When Zn<sub>x</sub>Cd<sub>1−x</sub>Se (x = 0.0625)/Zn<sub>0.1875</sub>Cd<sub>0.0625</sub>Mg<sub>0.75</sub>Se (substrate: Zn<sub>0.125</sub>Cd<sub>0.875</sub>Se(001)) is calculated with HSE06 with spin–orbit coupling, the CBM of Zn<sub>0.1875</sub>Cd<sub>0.0625</sub>Mg<sub>0.75</sub>Se relative to Zn<sub>0.0625</sub>Cd<sub>0.9375</sub>Se is 0.991 eV, the VBM of Zn<sub>0.0625</sub>Cd<sub>0.9375</sub>Se relative to Zn<sub>0.1875</sub>Cd<sub>0.0625</sub>Mg<sub>0.75</sub>Se is 0.496 eV, the computed band gap of Zn<sub>0.0625</sub>Cd<sub>0.9375</sub>Se is 1.41 eV and the computed band gap of Zn<sub>0.1875</sub>Cd<sub>0.0625</sub>Mg<sub>0.75</sub>Se is 2.90 eV. We ran HSE06 with spin–orbit coupling on Al<sub>x</sub>Ga<sub>1−x</sub>P (x = 0.125)/Al<sub>x</sub>Ga<sub>1−x</sub>P (x = 0.5) (substrate: GaP(001)) and found that its CBM of Al<sub>0.5</sub>Ga<sub>0.5</sub>P relative to Al<sub>0.125</sub>Ga<sub>0.875</sub>P is -0.238 eV, its VBM of Al<sub>0.125</sub>Ga<sub>0.875</sub>P relative to Al<sub>0.5</sub>Ga<sub>0.5</sub>P is 0.220 eV, its computed band gap of Al<sub>0.125</sub>Ga<sub>0.875</sub>P is 2.23 eV and its computed band gap of Al<sub>0.5</sub>Ga<sub>0.5</sub>P is 2.21 eV. We ran HSE06 with spin–orbit coupling on In<sub>0.8125</sub>Al<sub>0.1875</sub>As<sub>0.625</sub>Sb<sub>0.375</sub>/GaSb (substrate: GaSb(001)) and found that its CBM of GaSb relative to In<sub>0.8125</sub>Al<sub>0.1875</sub>As<sub>0.625</sub>Sb<sub>0.375</sub> is 0.491 eV, its VBM of In<sub>0.8125</sub>Al<sub>0.1875</sub>As<sub>0.625</sub>Sb<sub>0.375</sub> relative to GaSb is -0.300 eV, its computed band gap of In<sub>0.8125</sub>Al<sub>0.1875</sub>As<sub>0.625</sub>Sb<sub>0.375</sub> is 0.398 eV and its computed band gap of GaSb is 0.589 eV. When BaHf<sub>x</sub>Ti<sub>1−x</sub>O<sub>3</sub> (x = 0.75)/YInO<sub>3</sub> (substrate: PbZr<sub>0.5</sub>Hf<sub>0.5</sub>O<sub>3</sub>(001)) is calculated with a dielectric-dependent hybrid with spin–orbit coupling (remark: this method failed a lab check: barrier for electrons), the CBM of YInO<sub>3</sub> relative to BaHf<sub>0.75</sub>Ti<sub>0.25</sub>O<sub>3</sub> is 0.308 eV. When Al0.1875Ga0.8125Sb/Al0.0625Ga0.9375Sb on GaSb(001) is calculated with HSE06 with spin–orbit coupling, the CBM of Al<sub>0.0625</sub>Ga<sub>0.9375</sub>Sb relative to Al<sub>0.1875</sub>Ga<sub>0.8125</sub>Sb is -0.109 eV, the VBM of Al<sub>0.1875</sub>Ga<sub>0.8125</sub>Sb relative to Al<sub>0.0625</sub>Ga<sub>0.9375</sub>Sb is -0.0514 eV, the computed band gap of Al<sub>0.1875</sub>Ga<sub>0.8125</sub>Sb is 0.800 eV and the computed band gap of Al<sub>0.0625</sub>Ga<sub>0.9375</sub>Sb is 0.640 eV. We ran HSE06 with spin–orbit coupling on Al0.75Ga0.25N/AlN on AlN(10−10) and found that its CBM of AlN relative to Al<sub>0.75</sub>Ga<sub>0.25</sub>N is 0.396 eV, its computed band gap of Al<sub>0.75</sub>Ga<sub>0.25</sub>N is 4.99 eV and its computed band gap of AlN is 5.64 eV. We ran a dielectric-dependent hybrid with spin–orbit coupling on β-(Al<sub>x</sub>In<sub>1−x</sub>)<sub>2</sub>O<sub>3</sub> (x = 0.75)/β-(Al<sub>x</sub>Ga<sub>1−x</sub>)<sub>2</sub>O<sub>3</sub> (x = 0.25) (substrate: β-Ga<sub>2</sub>O<sub>3</sub>(001)) and found that its CBM of β-Al<sub>0.5</sub>Ga<sub>1.5</sub>O<sub>3</sub> relative to β-Al<sub>1.5</sub>In<sub>0.5</sub>O<sub>3</sub> is -0.394 eV, its computed band gap of β-Al<sub>1.5</sub>In<sub>0.5</sub>O<sub>3</sub> is 6.11 eV and its computed band gap of β-Al<sub>0.5</sub>Ga<sub>1.5</sub>O<sub>3</sub> is 5.39 eV. We ran HSE06 with spin–orbit coupling on Si<sub>1−x</sub>Ge<sub>x</sub> (x = 0.9375)/Si<sub>1−x</sub>Ge<sub>x</sub> (x = 0.0625) (substrate: Si(001)) and found that its CBM of Si<sub>0.9375</sub>Ge<sub>0.0625</sub> relative to Si<sub>0.0625</sub>Ge<sub>0.9375</sub> is -0.344 eV, its VBM of Si<sub>0.0625</sub>Ge<sub>0.9375</sub> relative to Si<sub>0.9375</sub>Ge<sub>0.0625</sub> is 0.919 eV, its computed band gap of Si<sub>0.0625</sub>Ge<sub>0.9375</sub> is 0.498 eV and its computed band gap of Si<sub>0.9375</sub>Ge<sub>0.0625</sub> is 1.07 eV. When Hg<sub>x</sub>Cd<sub>1−x</sub>Te (x = 0.125)/Hg<sub>x</sub>Mg<sub>1−x</sub>Te (x = 0.3125) (substrate: Zn<sub>0.1875</sub>Cd<sub>0.8125</sub>Te(001)) is calculated with HSE06 with spin–orbit coupling, the CBM of Hg<sub>0.3125</sub>Mg<sub>0.6875</sub>Te relative to Hg<sub>0.125</sub>Cd<sub>0.875</sub>Te is 0.278 eV, the VBM of Hg<sub>0.125</sub>Cd<sub>0.875</sub>Te relative to Hg<sub>0.3125</sub>Mg<sub>0.6875</sub>Te is 0.335 eV, the computed band gap of Hg<sub>0.125</sub>Cd<sub>0.875</sub>Te is 1.00 eV and the computed band gap of Hg<sub>0.3125</sub>Mg<sub>0.6875</sub>Te is 1.61 eV. We ran a dielectric-dependent hybrid with spin–orbit coupling on PbSnO<sub>3</sub>/Sr<sub>x</sub>Ca<sub>1−x</sub>SnO<sub>3</sub> (x = 0.5) (substrate: Sr<sub>0.5</sub>Ca<sub>0.5</sub>SnO<sub>3</sub>(001)) (remark: this method failed a lab check: barrier for electrons) and found that its CBM of Sr<sub>0.5</sub>Ca<sub>0.5</sub>SnO<sub>3</sub> relative to PbSnO<sub>3</sub> is 0.312 eV. When Ge/Si (substrate: Si<sub>0.5625</sub>Ge<sub>0.4375</sub>(110)) is calculated with HSE06 with spin–orbit coupling, the CBM of Si relative to Ge is -0.379 eV, the VBM of Ge relative to Si is 0.854 eV, the computed band gap of Ge is 0.520 eV and the computed band gap of Si is 0.995 eV. In the lab, the interface of Si with Ge shows a conduction band offset of 0.222 eV (in size, 298 K, n-Ge on p-Si heterojunction, capacitance-voltage) and a valence band offset of 0.17 eV (Ge's edge is the higher, photoemission). When In<sub>0.125</sub>Al<sub>0.8125</sub>Ga<sub>0.0625</sub>As<sub>0.4375</sub>P<sub>0.5625</sub>/In<sub>0.25</sub>Al<sub>0.75</sub>As<sub>0.5</sub>P<sub>0.5</sub> (substrate: AlAs<sub>0.5</sub>P<sub>0.5</sub>(001)) is calculated with HSE06 with spin–orbit coupling, the CBM of In<sub>0.25</sub>Al<sub>0.75</sub>As<sub>0.5</sub>P<sub>0.5</sub> relative to In<sub>0.125</sub>Al<sub>0.8125</sub>Ga<sub>0.0625</sub>As<sub>0.4375</sub>P<sub>0.5625</sub> is 0.0137 eV, the VBM of In<sub>0.125</sub>Al<sub>0.8125</sub>Ga<sub>0.0625</sub>As<sub>0.4375</sub>P<sub>0.5625</sub> relative to In<sub>0.25</sub>Al<sub>0.75</sub>As<sub>0.5</sub>P<sub>0.5</sub> is -0.117 eV, the computed band gap of In<sub>0.125</sub>Al<sub>0.8125</sub>Ga<sub>0.0625</sub>As<sub>0.4375</sub>P<sub>0.5625</sub> is 2.02 eV and the computed band gap of In<sub>0.25</sub>Al<sub>0.75</sub>As<sub>0.5</sub>P<sub>0.5</sub> is 1.91 eV. We ran HSE06 with spin–orbit coupling on Si<sub>1−x</sub>Ge<sub>x</sub> (x = 0.125)/Si (substrate: Si(001)) and found that its CBM of Si relative to Si<sub>0.875</sub>Ge<sub>0.125</sub> is -0.0322 eV, its VBM of Si<sub>0.875</sub>Ge<sub>0.125</sub> relative to Si is 0.132 eV, its computed band gap of Si<sub>0.875</sub>Ge<sub>0.125</sub> is 1.02 eV and its computed band gap of Si is 1.12 eV. We ran HSE06 with spin–orbit coupling on In<sub>0.1875</sub>Al<sub>0.125</sub>Ga<sub>0.6875</sub>As<sub>0.6875</sub>P<sub>0.3125</sub>/In<sub>0.4375</sub>Ga<sub>0.5625</sub>As<sub>0.8125</sub>P<sub>0.1875</sub> (substrate: GaAs(001)) and found that its CBM of In<sub>0.4375</sub>Ga<sub>0.5625</sub>As<sub>0.8125</sub>P<sub>0.1875</sub> relative to In<sub>0.1875</sub>Al<sub>0.125</sub>Ga<sub>0.6875</sub>As<sub>0.6875</sub>P<sub>0.3125</sub> is -0.354 eV, its VBM of In<sub>0.1875</sub>Al<sub>0.125</sub>Ga<sub>0.6875</sub>As<sub>0.6875</sub>P<sub>0.3125</sub> relative to In<sub>0.4375</sub>Ga<sub>0.5625</sub>As<sub>0.8125</sub>P<sub>0.1875</sub> is -0.248 eV, its computed band gap of In<sub>0.1875</sub>Al<sub>0.125</sub>Ga<sub>0.6875</sub>As<sub>0.6875</sub>P<sub>0.3125</sub> is 1.59 eV and its computed band gap of In<sub>0.4375</sub>Ga<sub>0.5625</sub>As<sub>0.8125</sub>P<sub>0.1875</sub> is 0.985 eV. We ran HSE06 with spin–orbit coupling on GaSb/In<sub>x</sub>Ga<sub>1−x</sub>Sb (x = 0.25) (substrate: GaSb(110)) and found that its CBM of In<sub>0.25</sub>Ga<sub>0.75</sub>Sb relative to GaSb is -0.0714 eV, its VBM of GaSb relative to In<sub>0.25</sub>Ga<sub>0.75</sub>Sb is -0.0935 eV, its computed band gap of GaSb is 0.593 eV and its computed band gap of In<sub>0.25</sub>Ga<sub>0.75</sub>Sb is 0.428 eV. When InP<sub>1−x</sub>Sb<sub>x</sub> (x = 0.5625)/In<sub>x</sub>Ga<sub>1−x</sub>Sb (x = 0.375) (substrate: In<sub>0.375</sub>Ga<sub>0.625</sub>Sb(001)) is calculated with HSE06 with spin–orbit coupling, the CBM of In<sub>0.375</sub>Ga<sub>0.625</sub>Sb relative to InP<sub>0.4375</sub>Sb<sub>0.5625</sub> is 0.188 eV, the VBM of InP<sub>0.4375</sub>Sb<sub>0.5625</sub> relative to In<sub>0.375</sub>Ga<sub>0.625</sub>Sb is -0.279 eV, the computed band gap of InP<sub>0.4375</sub>Sb<sub>0.5625</sub> is 0.343 eV and the computed band gap of In<sub>0.375</sub>Ga<sub>0.625</sub>Sb is 0.252 eV. When CdS<sub>1−x</sub>Se<sub>x</sub> (x = 0.125)/Zn<sub>0.4375</sub>Cd<sub>0.5625</sub>S<sub>0.6875</sub>Te<sub>0.3125</sub> (substrate: InP(001)) is calculated with HSE06 with spin–orbit coupling, the CBM of Zn<sub>0.4375</sub>Cd<sub>0.5625</sub>S<sub>0.6875</sub>Te<sub>0.3125</sub> relative to CdS<sub>0.875</sub>Se<sub>0.125</sub> is 0.348 eV and the computed band gap of CdS<sub>0.875</sub>Se<sub>0.125</sub> is 1.96 eV. When GaAs0.875P0.125/In0.375Ga0.625P on In0.375Ga0.625P(001) is calculated with HSE06 with spin–orbit coupling, the CBM of In<sub>0.375</sub>Ga<sub>0.625</sub>P relative to GaAs<sub>0.875</sub>P<sub>0.125</sub> is 0.136 eV, the VBM of GaAs<sub>0.875</sub>P<sub>0.125</sub> relative to In<sub>0.375</sub>Ga<sub>0.625</sub>P is 0.437 eV, the computed band gap of GaAs<sub>0.875</sub>P<sub>0.125</sub> is 1.48 eV and the computed band gap of In<sub>0.375</sub>Ga<sub>0.625</sub>P is 2.06 eV. We ran HSE06 with spin–orbit coupling on In0.6875Ga0.3125As/In0.5625Al0.4375As on InP(001) and found that its CBM of In<sub>0.5625</sub>Al<sub>0.4375</sub>As relative to In<sub>0.6875</sub>Ga<sub>0.3125</sub>As is 0.548 eV, its VBM of In<sub>0.6875</sub>Ga<sub>0.3125</sub>As relative to In<sub>0.5625</sub>Al<sub>0.4375</sub>As is 0.268 eV, its computed band gap of In<sub>0.6875</sub>Ga<sub>0.3125</sub>As is 0.477 eV and its computed band gap of In<sub>0.5625</sub>Al<sub>0.4375</sub>As is 1.29 eV. We ran HSE06 with spin–orbit coupling on Si0.5Ge0.5/Si on Si0.5Ge0.5(110) and found that its CBM of Si relative to Si<sub>0.5</sub>Ge<sub>0.5</sub> is -0.300 eV, its VBM of Si<sub>0.5</sub>Ge<sub>0.5</sub> relative to Si is 0.283 eV, its computed band gap of Si<sub>0.5</sub>Ge<sub>0.5</sub> is 0.991 eV and its computed band gap of Si is 0.975 eV. When the interface of Si with Si0.5Ge0.5 is measured, the conduction band offset is 30 meV (Si0.5Ge0.5's edge is the higher, film, strained, on unstrained Si (y = 0), error 60 meV, in situ x-ray photoemission) and the valence band offset is 240 meV (Si0.5Ge0.5's edge is the higher, film, strained, on Si0.75Ge0.25 buffer, error 60 meV, in situ x-ray photoemission). We ran a dielectric-dependent hybrid with spin–orbit coupling on K<sub>0.5</sub>Ag<sub>0.5</sub>Ta<sub>0.5</sub>Nb<sub>0.5</sub>O<sub>3</sub>/Ba<sub>x</sub>Sr<sub>1−x</sub>TiO<sub>3</sub> (x = 0.5) (substrate: SrTiO<sub>3</sub>(001)) (remark: this method failed a lab check: barrier for electrons) and found that its CBM of Ba<sub>0.5</sub>Sr<sub>0.5</sub>TiO<sub>3</sub> relative to K<sub>0.5</sub>Ag<sub>0.5</sub>Ta<sub>0.5</sub>Nb<sub>0.5</sub>O<sub>3</sub> is 0.158 eV. We ran HSE06 with spin–orbit coupling on Si<sub>1−x</sub>Ge<sub>x</sub> (x = 0.1875)/Si<sub>1−x</sub>Ge<sub>x</sub> (x = 0.9375) (substrate: Si<sub>0.8125</sub>Ge<sub>0.1875</sub>(001)) and found that its CBM of Si<sub>0.0625</sub>Ge<sub>0.9375</sub> relative to Si<sub>0.8125</sub>Ge<sub>0.1875</sub> is 0.332 eV, its VBM of Si<sub>0.8125</sub>Ge<sub>0.1875</sub> relative to Si<sub>0.0625</sub>Ge<sub>0.9375</sub> is -0.778 eV, its computed band gap of Si<sub>0.8125</sub>Ge<sub>0.1875</sub> is 1.04 eV and its computed band gap of Si<sub>0.0625</sub>Ge<sub>0.9375</sub> is 0.591 eV. We ran HSE06 with spin–orbit coupling on In<sub>x</sub>Ga<sub>1−x</sub>As (x = 0.875)/In<sub>0.8125</sub>Al<sub>0.1875</sub>As<sub>0.875</sub>P<sub>0.125</sub> (substrate: In<sub>0.875</sub>Al<sub>0.125</sub>As(001)) and found that its CBM of In<sub>0.8125</sub>Al<sub>0.1875</sub>As<sub>0.875</sub>P<sub>0.125</sub> relative to In<sub>0.875</sub>Ga<sub>0.125</sub>As is 0.296 eV, its VBM of In<sub>0.875</sub>Ga<sub>0.125</sub>As relative to In<sub>0.8125</sub>Al<sub>0.1875</sub>As<sub>0.875</sub>P<sub>0.125</sub> is 0.125 eV, its computed band gap of In<sub>0.875</sub>Ga<sub>0.125</sub>As is 0.338 eV and its computed band gap of In<sub>0.8125</sub>Al<sub>0.1875</sub>As<sub>0.875</sub>P<sub>0.125</sub> is 0.760 eV. We ran HSE06 with spin–orbit coupling on CdTe/Cd<sub>0.1875</sub>Mg<sub>0.8125</sub>Se<sub>0.125</sub>Te<sub>0.875</sub> (substrate: Hg<sub>0.5</sub>Mg<sub>0.5</sub>Te(110)) and found that its CBM of Cd<sub>0.1875</sub>Mg<sub>0.8125</sub>Se<sub>0.125</sub>Te<sub>0.875</sub> relative to CdTe is 0.561 eV, its VBM of CdTe relative to Cd<sub>0.1875</sub>Mg<sub>0.8125</sub>Se<sub>0.125</sub>Te<sub>0.875</sub> is 0.574 eV, its computed band gap of CdTe is 1.27 eV and its computed band gap of Cd<sub>0.1875</sub>Mg<sub>0.8125</sub>Se<sub>0.125</sub>Te<sub>0.875</sub> is 2.40 eV. When ZnS/Zn0.625Mg0.375S on ZnS(001) is calculated with HSE06 with spin–orbit coupling, the CBM of Zn<sub>0.625</sub>Mg<sub>0.375</sub>S relative to ZnS is 0.0250 eV, the VBM of ZnS relative to Zn<sub>0.625</sub>Mg<sub>0.375</sub>S is 0.292 eV, the computed band gap of ZnS is 3.39 eV and the computed band gap of Zn<sub>0.625</sub>Mg<sub>0.375</sub>S is 3.70 eV. When GaAs<sub>1−x</sub>Sb<sub>x</sub> (x = 0.125)/AlAs<sub>1−x</sub>Sb<sub>x</sub> (x = 0.0625) (substrate: GaAs<sub>0.875</sub>Sb<sub>0.125</sub>(110)) is calculated with HSE06 with spin–orbit coupling, the CBM of AlAs<sub>0.9375</sub>Sb<sub>0.0625</sub> relative to GaAs<sub>0.875</sub>Sb<sub>0.125</sub> is 0.251 eV, the VBM of GaAs<sub>0.875</sub>Sb<sub>0.125</sub> relative to AlAs<sub>0.9375</sub>Sb<sub>0.0625</sub> is 0.611 eV, the computed band gap of GaAs<sub>0.875</sub>Sb<sub>0.125</sub> is 0.992 eV and the computed band gap of AlAs<sub>0.9375</sub>Sb<sub>0.0625</sub> is 1.85 eV. When Al<sub>x</sub>Ga<sub>1−x</sub>As (x = 0.75)/Al<sub>0.0625</sub>Ga<sub>0.9375</sub>As<sub>0.875</sub>Sb<sub>0.125</sub> (substrate: GaAs(001)) is calculated with HSE06 with spin–orbit coupling, the CBM of Al<sub>0.0625</sub>Ga<sub>0.9375</sub>As<sub>0.875</sub>Sb<sub>0.125</sub> relative to Al<sub>0.75</sub>Ga<sub>0.25</sub>As is -0.189 eV, the VBM of Al<sub>0.75</sub>Ga<sub>0.25</sub>As relative to Al<sub>0.0625</sub>Ga<sub>0.9375</sub>As<sub>0.875</sub>Sb<sub>0.125</sub> is -0.622 eV, the computed band gap of Al<sub>0.75</sub>Ga<sub>0.25</sub>As is 1.96 eV and the computed band gap of Al<sub>0.0625</sub>Ga<sub>0.9375</sub>As<sub>0.875</sub>Sb<sub>0.125</sub> is 1.15 eV. When Hg<sub>0.5625</sub>Zn<sub>0.4375</sub>S<sub>0.5</sub>Se<sub>0.5</sub>/Hg<sub>x</sub>Zn<sub>1−x</sub>S (x = 0.5) (substrate: Hg<sub>0.5625</sub>Zn<sub>0.4375</sub>S<sub>0.5</sub>Se<sub>0.5</sub>(110)) is calculated with HSE06 with spin–orbit coupling, the CBM of Hg<sub>0.5</sub>Zn<sub>0.5</sub>S relative to Hg<sub>0.5625</sub>Zn<sub>0.4375</sub>S<sub>0.5</sub>Se<sub>0.5</sub> is 0.0464 eV, the VBM of Hg<sub>0.5625</sub>Zn<sub>0.4375</sub>S<sub>0.5</sub>Se<sub>0.5</sub> relative to Hg<sub>0.5</sub>Zn<sub>0.5</sub>S is 0.259 eV, the computed band gap of Hg<sub>0.5625</sub>Zn<sub>0.4375</sub>S<sub>0.5</sub>Se<sub>0.5</sub> is 1.03 eV and the computed band gap of Hg<sub>0.5</sub>Zn<sub>0.5</sub>S is 1.33 eV. We ran HSE06 with spin–orbit coupling on GaAs/Al<sub>0.25</sub>Ga<sub>0.75</sub>As<sub>0.4375</sub>P<sub>0.5625</sub> (substrate: GaAs(001)) and found that its CBM of Al<sub>0.25</sub>Ga<sub>0.75</sub>As<sub>0.4375</sub>P<sub>0.5625</sub> relative to GaAs is 0.191 eV, its VBM of GaAs relative to Al<sub>0.25</sub>Ga<sub>0.75</sub>As<sub>0.4375</sub>P<sub>0.5625</sub> is 0.307 eV, its computed band gap of GaAs is 1.30 eV and its computed band gap of Al<sub>0.25</sub>Ga<sub>0.75</sub>As<sub>0.4375</sub>P<sub>0.5625</sub> is 1.80 eV. When In<sub>0.3125</sub>Al<sub>0.6875</sub>As<sub>0.5</sub>P<sub>0.5</sub>/ZnS<sub>1−x</sub>Te<sub>x</sub> (x = 0.4375) (substrate: Ge(110)) is calculated with HSE06 with spin–orbit coupling (remark: this method failed a lab check: barrier for electrons), the CBM of ZnS<sub>0.5625</sub>Te<sub>0.4375</sub> relative to In<sub>0.3125</sub>Al<sub>0.6875</sub>As<sub>0.5</sub>P<sub>0.5</sub> is 0.224 eV. We ran a dielectric-dependent hybrid with spin–orbit coupling on β-(Al<sub>x</sub>In<sub>1−x</sub>)<sub>2</sub>O<sub>3</sub> (x = 0.75)/β-(In<sub>x</sub>Ga<sub>1−x</sub>)<sub>2</sub>O<sub>3</sub> (x = 0.125) (substrate: β-Ga<sub>2</sub>O<sub>3</sub>(−201)) and found that its CBM of β-In<sub>0.25</sub>Ga<sub>1.75</sub>O<sub>3</sub> relative to β-Al<sub>1.5</sub>In<sub>0.5</sub>O<sub>3</sub> is -1.04 eV, its computed band gap of β-Al<sub>1.5</sub>In<sub>0.5</sub>O<sub>3</sub> is 6.11 eV and its computed band gap of β-In<sub>0.25</sub>Ga<sub>1.75</sub>O<sub>3</sub> is 4.87 eV. When GaSb/In0.5Al0.5As0.875Sb0.125 on GaSb(001) is calculated with HSE06 with spin–orbit coupling, the CBM of In<sub>0.5</sub>Al<sub>0.5</sub>As<sub>0.875</sub>Sb<sub>0.125</sub> relative to GaSb is -0.311 eV, the VBM of GaSb relative to In<sub>0.5</sub>Al<sub>0.5</sub>As<sub>0.875</sub>Sb<sub>0.125</sub> is 0.591 eV, the computed band gap of GaSb is 0.589 eV and the computed band gap of In<sub>0.5</sub>Al<sub>0.5</sub>As<sub>0.875</sub>Sb<sub>0.125</sub> is 0.869 eV.